First-principles data

Li4P2O7 (P-1, triclinic) (calculated at 300 K) was studied in r²SCAN, where its κph ∥ a equals 5.9 W/(m·K), its b-direction phonon thermal conductivity kph equals 5.4 W/(m·K) and its c-axis lattice thermal conductivity equals 6.1 W/(m·K).
Within r2SCAN+rVV10, Ba4Fe2S4I5 (I4/m, tetragonal) (calculated at 300 K) is found to have a κph ∥ a of 0.80 W/(m·K), a b-direction phonon thermal conductivity kph of 0.80 W/(m·K) and a c-axis lattice thermal conductivity of 1.2 W/(m·K).
CaAl12Si4O27 (P-3, trigonal) (calculated at 300 K) was studied in r²SCAN, where its κph ∥ a equals 8.9 W/(m·K), its b-direction phonon thermal conductivity kph equals 8.9 W/(m·K) and its c-axis lattice thermal conductivity equals 9.6 W/(m·K).
LuNiO3 perovskite (P2_1/c, monoclinic) (calculated at 300 K) was studied in r2SCAN+U, where its κph ∥ a equals 5.7 W/(m·K), its b-direction phonon thermal conductivity kph equals 6.8 W/(m·K) and its c-axis lattice thermal conductivity equals 5.9 W/(m·K).
Within r²SCAN, sodium erbium oxide (NaErO2) (R-3m, rhombohedral) (calculated at 300 K) is found to have a phononic part of the thermal conductivity of 10 W/(m·K), an isotopically pure lattice thermal conductivity of 10 W/(m·K), a lattice thermal conductivity at a grain size of 100 nm of 6.8 W/(m·K), a lattice thermal diffusivity αL of 3.9 mm²/s, a CV of 2.62 MJ/(m³ K) and a heat-capacity-weighted anharmonic linewidth-to-frequency ratio in percent of 2.4.
Within r2SCAN+rVV10, BaYCuTe2Se (Cmcm, orthorhombic) (calculated at 300 K) is found to have a phononic part of the thermal conductivity of 2.0 W/(m·K), an isotopically pure lattice thermal conductivity of 2.0 W/(m·K), a lattice thermal conductivity at a grain size of 100 nm of 1.5 W/(m·K), a lattice thermal diffusivity αL of 1.4 mm²/s, a CV of 1.41 MJ/(m³ K) and a heat-capacity-weighted anharmonic linewidth-to-frequency ratio in percent of 5.2.
Within r²SCAN, tetragonal Ba2YCu3O6 (calculated at 600 K) is found to have a κph ∥ a of 2.6 W/(m·K), a b-direction phonon thermal conductivity kph of 2.6 W/(m·K) and a c-axis lattice thermal conductivity of 0.97 W/(m·K).
RbNbOBr4 (C2, monoclinic) (calculated at 300 K) was studied in r2SCAN+rVV10, where its phononic part of the thermal conductivity equals 1.2 W/(m·K), its isotopically pure lattice thermal conductivity equals 1.2 W/(m·K), its lattice thermal conductivity at a grain size of 100 nm equals 1.0 W/(m·K), its lattice thermal diffusivity αL equals 0.85 mm²/s, its CV equals 1.37 MJ/(m³ K) and its heat-capacity-weighted anharmonic linewidth-to-frequency ratio in percent equals 3.5.
KP4N7 (Pnma, orthorhombic) (calculated at 300 K) was studied in r²SCAN, where its phononic part of the thermal conductivity equals 10 W/(m·K), its isotopically pure lattice thermal conductivity equals 11 W/(m·K), its lattice thermal conductivity at a grain size of 100 nm equals 6.7 W/(m·K), its lattice thermal diffusivity αL equals 5.1 mm²/s, its CV equals 2.01 MJ/(m³ K) and its heat-capacity-weighted anharmonic linewidth-to-frequency ratio in percent equals 0.75.
Within r2SCAN+U, cesium cadmium nickel fluoride (Cs4CdNi3F12) (R-3m, rhombohedral) (calculated at 300 K) is found to have a κph ∥ a of 1.5 W/(m·K), a b-direction phonon thermal conductivity kph of 1.5 W/(m·K) and a c-axis lattice thermal conductivity of 1.9 W/(m·K).
Within r²SCAN, BaSiTeO6 (P312, trigonal) (calculated at 600 K) is found to have a κph ∥ a of 5.1 W/(m·K), a b-direction phonon thermal conductivity kph of 5.1 W/(m·K) and a c-axis lattice thermal conductivity of 2.4 W/(m·K).
Within r²SCAN, strontium ruthenium oxide (SrRuO3) (Pnma, orthorhombic) (calculated at 300 K) is found to have a phononic part of the thermal conductivity of 4.5 W/(m·K), an isotopically pure lattice thermal conductivity of 4.5 W/(m·K), a lattice thermal conductivity at a grain size of 100 nm of 3.5 W/(m·K), a lattice thermal diffusivity αL of 1.6 mm²/s, a CV of 2.80 MJ/(m³ K) and a heat-capacity-weighted anharmonic linewidth-to-frequency ratio in percent of 2.4. As measured, it has a thermal conductivity of 5.97 W/(m K) (perovskite).
BaNbVO6 (P3) (at 300 K) was studied in r²SCAN, where its κph ∥ a equals 3.2 W/(m·K), its b-direction phonon thermal conductivity kph equals 3.2 W/(m·K) and its c-axis lattice thermal conductivity equals 1.8 W/(m·K).
Within r²SCAN, Sr2Cu3O4Cl2 (I4/mmm) (at 300 K) is found to have a phononic part of the thermal conductivity of 4.1 W/(m·K), an isotopically pure lattice thermal conductivity of 4.1 W/(m·K), a lattice thermal conductivity at a grain size of 100 nm of 3.3 W/(m·K), a lattice thermal diffusivity αL of 2.0 mm²/s, a CV of 2.08 MJ/(m³ K) and a heat-capacity-weighted anharmonic linewidth-to-frequency ratio in percent of 2.8.
zirconium tantalum vanadium oxide (ZrTaVO6) (P4_2nm, tetragonal) (calculated at 300 K) was studied in r2SCAN+U, where its phononic part of the thermal conductivity equals 7.3 W/(m·K), its isotopically pure lattice thermal conductivity equals 7.3 W/(m·K), its lattice thermal conductivity at a grain size of 100 nm equals 4.9 W/(m·K), its lattice thermal diffusivity αL equals 2.7 mm²/s, its CV equals 2.71 MJ/(m³ K) and its heat-capacity-weighted anharmonic linewidth-to-frequency ratio in percent equals 2.4.
Ba2SiTe2S2 (P2_1/m, monoclinic) (calculated at 300 K) was studied in r2SCAN+rVV10, where its κph ∥ a equals 1.2 W/(m·K), its b-direction phonon thermal conductivity kph equals 1.9 W/(m·K) and its c-axis lattice thermal conductivity equals 1.3 W/(m·K).